- Hf6PtSb2 (#189): r2SCAN states at Fermi level with spin-orbit coupling 0.49 per eV per atom